* HfO2(-111) (monoclinic, clean surface), one impact of a neutral 15 eV Ar atom, incident along the normal, aimed at a point 0.1 Å from the middle of the widest gap between the top atoms, on a line that passes 0.30 Å from O 2.0 Å below the top and 1.78 Å from Hf 1.5 Å below the top, slab at 0 K, depths below the host's highest atom, negative above it: r²SCAN molecular dynamics (remark: one trajectory, not a mean) kinetic energy of the projectile (at 1.3 fs) 15.04 eV, kinetic energy of the projectile (at 8.9 fs) 15.00 eV, kinetic energy of the projectile (at 16.6 fs) 14.65 eV, kinetic energy of the projectile (at 24.4 fs) 13.34 eV, kinetic energy of the projectile (at 33 fs) 9.28 eV, kinetic energy of the projectile (at 42.1 fs) 2.38 eV